DFT results

When thermal ALD of PtSi on Si-terminated PtSi(011) (b < a < c setting) using Pt(CH$_{2}$CHCH$_{2}$)$_{2}$ followed by Si$_{3}$H$_{8}$ (doses: 10 Pa for 2 s then 100 Pa for 10 s, with 5 s purges) is calculated with a mean-field microkinetic model on rev-vdW-DF2 (worse than guessing on published processes) (remark: this model missed its lab check; growth from the precursor alone may be false; the model has no sink for the precursor's carbon, so any that stays limits growth; saturation is unsure, as dense layers rebuild the surface; no growth of PtSi, with solid C favoured; that may be false, as this functional puts deposition too far uphill; a gap in growth may be false, as a full layer can jam in the model), the net growth per cycle of platinum at a deposition temperature of 300 °C is 0.00 atoms/nm² and the net growth per cycle of silicon at a deposition temperature of 300 °C is 0.00 atoms/nm².